Simulation summary

an antiparallel bilayer of ZrSe2 sliding from AbC AcB to AbC BaC stacking, at -4% biaxial strain, sites lettered from the bottom, anions in capitals | optB86b-vdW (remark: the same calculation in r2SCAN+rVV10 missed its lab check; rough, as the gap is nearly or fully closed; sensitive to the choice of valence shells) | shear domain-wall width w from the Frenkel-Kontorova (FK) model: 4.31 nm
a-In-Ga-O (cation ratio In:Ga = 2:1), O atom (bonded to 4 In; to 5 In without the defect; 2.65 Å from the defect) at an O vacancy holding two H (charge 0; as two H on metals; the missing O was bonded to 4 In; nearest metals In at 2.1 Å, In at 2.2 Å, In at 2.6 Å, In at 2.6 Å and In at 3.5 Å) | LAK on r2SCAN geometries (remark: such values missed their lab check; a learned potential made the glass) | oxygen-17 quadrupolar coupling C_Q: -1.57 MHz
gas-phase dissociative ionization e⁻ + ZnEtI → ZnEt + I⁺ + 2 e⁻ | r2SCAN-D4//ωB97X-D3(BJ) (remark: not checked against measurements) | thermodynamic energy threshold E_thr at 0 K: 13.79 eV
Ga2O3 with an amorphous structure, Ga atom (with a share of the trapped electrons; neighbours O at 1.91, 1.93 and 2.10 Å; nearest metal Ga at 2.48 Å; 3.69 Å from the defect) at interstitial H (charge -1; as a hydroxyl; nearest metals Ga at 2.4 Å, Ga at 2.7 Å, Ga at 3.6 Å, Ga at 3.7 Å and Ga at 3.7 Å) | LAK on r2SCAN geometries (remark: such values missed their lab check; a learned potential made the glass; metals trap two of the electrons, and in HSE06 such forms are almost never as stable as charge +1) | ⁷¹Ga NMR quadrupolar coupling parameter C_Q: -37.2 MHz | electric-field-gradient (EFG) asymmetry η: 0.43
an intermediate of the gas-phase ligand exchange TiI4 + AlH3 → TiHI3 + AlH2I, singlet, with both the old and the new bonds | ωB97X-D3(BJ) | entropy with respect to the infinitely separated reactants (298 K, 1 bar): -144.4 J/(mol K) | r(Ti–Al) for the extra bond linking the two reactants: 2.59 angstrom | Mayer bond index of the additional Ti–Al bond joining the two reactants: 0.50 | r(Ti–H) for the extra bond linking the two reactants: 1.87 angstrom | Mayer bond index of the additional Ti–H bond joining the two reactants: 0.40 | net Hirshfeld charge on the first reactant moiety: -0.09 e
zinc-blende GeSi (#216), palladium on the germanium site (Pd(Ge)), ordered model, neutral, 1e20 defects/cm³ | r2SCAN + T-matrix and Boltzmann transport (remark: this method missed its lab check; rough, as its electronic state depends on the k-points; the real, disordered material conducts heat much less well; rough, as an atom is too loosely held to be harmonic) | κ_lat at 300 K with the defects modeled as pure mass disorder: 95.4 W/m-K | lattice thermal conductivity at 300 K with defect scattering from force-constant changes only: 23.8 W/m-K
[Zr(C2H2O3)(OH)2(H2O)3] dissolved in water, distorted pentagonal bipyramidal, singlet, ligand bound by 1 alcohol O and 1 carboxyl O; ligand, in any protonation state: glycolate | ωB97M-V/SMD//B3LYP-D4 with no outer waters | Zr partial atomic charge (IAO): 1.71 e | intrinsic atomic orbital charge on the glycolate ligand: -1.20 e | average IAO charge per hydroxide ligand: -0.50 e | mean q_IAO per H₂O ligand: 0.16 e | most positive IAO partial charge among the hydrogen atoms: 0.440 e
CoSi2 (Fm-3m), free-standing 0.75 nm thick (110) film, 4 atomic layers, with 5 O atoms/nm² adsorbed in an ordered layer on the top face | PBEsol on rescaled r2SCAN geometries (remark: this method missed its lab check on elements' work functions) | work function Φ averaged over both faces: 5.23 eV
molybdenum mononitride (#62), titanium interstitial (Ti(i)) | r²SCAN | Bader charge on Ti: 1.33 e | μ(Ti): 0.0 μB | trace of the relaxation volume tensor: 18.7 Å3 | shortest Ti-N interatomic distance: 1.89 angstrom | shortest Ti-Mo interatomic distance: 2.30 angstrom
amorphous oxide with a metal composition of In:Ga:Zn = 1:3:2, O atom (bonded to 2 Ga and 1 Zn; 3.10 Å from the defect) at an O vacancy holding one H (charge +1; as H on metal; the missing O was bonded to 3 Ga; nearest metals Ga at 1.7 Å, Ga at 2.0 Å, Ga at 2.2 Å, Ga at 3.5 Å and Ga at 3.5 Å) | r²SCAN (remark: not checked against measurements; a learned potential made the glass; without the cell's charged background, about 0.2 eV higher per unit of positive charge; with the core hole its sign may differ) | initial-state O 1s core-level binding energy shift relative to the O average in the defect-free film: 0.34 eV | initial-state chemical shift of the O 1s XPS binding energy from the same atom's defect-free value: 0.08 eV
H-passivated Si(110) (one H per top-layer Si), recoil ejection of SiH from the surface, kick 25° from the outward normal at a random open azimuth to the group SiH as a whole, which has 3 Si-Si bonds to the surface and whose Si lies 1.22 Å below the highest atom, 1.25 nm² cell at 0 K | RPBE on r2SCAN geometries (remark: the same calculation in r2SCAN missed its lab check on differences between elements' cohesive energies) | unrelaxed removal energy of neutral SiH (all atoms fixed): 6.56 eV
gas-phase protolysis Mo(CH2CHCH2)Cp(CO)2 + CH3OH → Mo(CH3O)Cp(CO)2 + CH3CHCH2 | PW6B95-D3(BJ)//ωB97X-D3(BJ) (remark: the same calculation in ωB97M-V missed its lab check on activation energies; part of the path wasn't followed, so the barrier may be higher) | singlet TS enthalpy relative to isolated reactants (T = 298 K): 93.1 kJ mol⁻¹
bare (110) face of tungsten, MoCl5 adsorbed on a full inhibitor layer of 1,2-ethanedithiol (bound by ethanedithiol → C2H4* + 2 S* + H2; 2.0 per nm²), less one molecule per cell,, 1.48 nm² cell | optB88-vdW//r2SCAN+rVV10 (remark: not checked against measurements; the inhibitors move aside, over an unknown barrier) | molecular ΔE_ads (negative for binding): -4.99 eV
hcp Ru(0001) / 4 atomic planes of hcp Ti(0001) / fcc Rh(111) junction, listed from the bottom up, matched at 16:13:16 surface cells, strained by up to 1.2%, each crystal's close-packed rows turned from the last one's by 14° then 14° | PBEsol + Landauer transport (remark: the same calculation in r2SCAN missed its lab check on sharp joins of pure metals; an idealized interface) | AR: 1.88 fΩ m² | mean electron reflection probability for incidence from the lower Ru: 75.3 % | ⟨R⟩ for electrons impinging from the top Rh lead: 81.1 % | Landauer G/A: 0.4163 ×10¹⁵ S/m²
interstitial H in amorphous In-Ga oxide (In:Ga = 1:2), mean over samples | HSE06 (relaxed in HSE06) + transition-state theory with r2SCAN prefactors (remark: a learned potential made the glass; the activation energy is too high, to judge by measurements) | Ea of defect diffusion in charge state +1, 100–400 °C: 1.35 eV
cation-deficient rocksalt Al0.75Sc0.25N with 18.8% Si and 6.25% compensating vacancies on the cation sublattice, stress-free, one quasi-random Al24Sc12Si9N48 cell | LDA (remark: the same calculation in r2SCAN+rVV10 missed its lab check) | energy relative to the wurtzite phase: 108.6 meV per formula unit